Computed values

Q: What does HSE06 (partly with r2SCAN force constants) + T-matrix and Boltzmann transport give for a substitutional Pb impurity at the C site (PbC) in 4H-carborundum (P63mc) (4H, C h-site, charge state 0, defect density 1e20 cm-3, isotropic average) (remark: the same calculation in r2SCAN missed its lab check; from a small supercell, whose images affect the defect strongly)?
A: The lattice thermal conductivity at 200 K is 160 W/(m K), the lattice thermal conductivity at 400 K is 105 W/(m K) and the lattice thermal conductivity at 600 K is 80.3 W/(m K).

Q: What does r2SCAN ΔSCF on r2SCAN+rVV10 geometries give for a C atom (bonded to 3 H and Al; one of 2 alike) of intact adsorbed AlHMe2 on Si(100)-(2×1):H,OH with one of each on every dimer and all OH along the same edge of the row (adsorption density 0.85 nm⁻²) (remark: not checked against measurements)?
A: The core-level C 1s binding-energy shift (relative to C bonded to 3 H and Al in gaseous AlHMe2) is -2.33 eV, the initial-state part of the C 1s shift (relative to C bonded to 3 H and Al in gaseous AlHMe2) is -0.86 eV and the final-state (screening) part of the C 1s shift (relative to C bonded to 3 H and Al in gaseous AlHMe2) is -1.47 eV.

Task: estimate the r2SCAN+rVV10//rev-vdW-DF2 result for atomic hydrogen adsorbed as a layer on Cu(111) (A = 0.9 nm²).
Answer: mean formation energy per adsorbate (15.5 per nm², against H2(g)) -0.31 eV and mean formation energy per adsorbate (17.7 per nm², against H2(g)) -0.27 eV

Task: estimate the r2SCAN with spin–orbit coupling + Boltzmann transport with a constant mean free path result for calcium diantimonide (CaSb2) (P21/m) (DFT-r2SCAN optimised structure, b0 < a0 < c0) (remark: not checked against measurements; without dispersion, so weakly bound layers or chains may lie too far apart).
Answer: transverse orbital magnetoresistance Δρ/ρ (averaged over three axes, with field times mean free path at 100 T nm) 3.6 %, transverse orbital magnetoresistance Δρ/ρ (averaged over three axes, with field times mean free path at 1000 T nm) 91 %, longitudinal orbital magnetoresistance Δρ/ρ (averaged over three axes, with field times mean free path at 100 T nm) 1.4 % and longitudinal orbital magnetoresistance Δρ/ρ (averaged over three axes, with field times mean free path at 1000 T nm) 26 %

Task: estimate the DFT-r2SCAN result for a Ta atom (bonded to 6 C at 2.20 to 2.27 Å; 4.4 Å into the electrode from the electrode's outer plane) in a stack of TaC(001)/monoclinic HfO2(001)/TaC(001) (remark: one small model of the interface).
Answer: Bader charge of Ta (ground state) 2.03 e

Q: What does transition-state theory on rev-vdW-DF2//r2SCAN+rVV10 give for the reaction O-H* + O-WF5* → (O)2WF4* + HF (later ligand exchange; following O-H* + WF6 → O-WF5* + HF; the grafted W is bonded to one O of the surface) on hydroxyl-terminated α-Al2O3(0001), 15.3 bridging OH per nm² (surface supercell of 1.37 nm²) (remark: r2SCAN+rVV10 missed its lab check on barriers)?
A: The log10 of the rate constant of crossing the barrier in s⁻¹ (100 °C) is -4.9, the log10 of the rate constant of crossing the barrier in s⁻¹ (200 °C) is -1.5, the log10 of the rate constant of crossing the barrier in s⁻¹ (300 °C) is 0.7 and the log10 of the rate constant of crossing the barrier in s⁻¹ (400 °C) is 2.3.

Task: estimate the r2SCAN molecular dynamics result for one impact of a neutral 15 eV He atom on W(100) without adsorbates (incident along the normal, on a line that passes 1.08 Å from W at the top and 1.44 Å from W 1.5 Å below the top, slab at 0 K) (remark: one trajectory, not a mean).
Answer: kinetic energy of the atoms that stay (at the run's end, after 112 fs) 0.97 eV, gain in potential energy (at the run's end, after 112 fs) 1.51 eV and energy carried off by the damping that stands for the surrounding solid (at the run's end, after 112 fs) 0.17 eV

Q: What does r2SCAN+rVV10 give for the etch step (*N)2SiF2 + COF2(g) → (*N)SiF3 + *N(COF) (COF2 breaking the Si-N back bond; once the site has reacted with 1 HF; the site also has a dative bond to *NH2) on β-Si3N4(0001) (NH2: 6.0 nm⁻², NH: 6.0 nm⁻²) (in-plane cell area of 1.50 nm²)?
A: The Si-F distance at the transition state (a bond that the reaction forms) is 2.44 Å, the N-C distance at the transition state (a bond that the reaction forms) is 1.79 Å, the F-C distance at the transition state (a bond that the reaction breaks) is 1.43 Å and the Si-N distance at the transition state (a bond that the reaction breaks) is 1.99 Å.

Q: What does DFT (LDA) give for zinc blende AlN doped with 20.8% Sc on the cation sites (cell and ions relaxed to zero stress, single Al38Sc10N48 SQS cell) (remark: not checked against measurements)?
A: The energy relative to the wurtzite phase is 85.2 meV per formula unit.

Task: estimate the binary-encounter-Bethe (BEB) theory on Hartree-Fock orbitals with an ωB97M-V threshold result for gaseous CF3CH2CHF2 (name: 1,1,1,3,3-pentafluoropropane) (remark: its ionization threshold is unsure).
Answer: peak total electron-impact ionization cross section 9.76 Å²

Q: What does LAK on r2SCAN geometries give for an O atom (bonded to 1 In, 1 Ga and 1 Zn; 2.67 Å from the defect) at interstitial H (charge +1; as a hydroxyl; nearest metals Zn at 2.5 Å, Zn at 2.6 Å, In at 2.7 Å, Zn at 2.9 Å and Zn at 3.0 Å) in amorphous phase of InGaZnO4 (3 K/ps quench) (remark: such values missed their lab check; a learned potential made the glass)?
A: The quadrupole coupling C_Q of ¹⁷O is 4.66 MHz.

Task: estimate the HSE06 ΔSCF on r2SCAN+rVV10 geometries result for a Br atom (bonded to B; accepting an H bond from O; one of 3 alike) of intact adsorbed BBr3 on α-cristobalite SiO2(101) surface with 4.9 single silanol groups per nm² (adsorption density 0.61 nm⁻²) (remark: not checked against measurements).
Answer: core-level Br 3d5/2 binding-energy shift (relative to Br bonded to B in gaseous BBr3) -1.69 eV